W (Im-3m), randomly placed Re atoms on W sites, 25.0 per 100 lattice sites by GGA-PBEsol → shortest Re–Re distance 2.66 Å, shortest Re–W distance 2.61 Å, shortest W–W distance 2.65 Å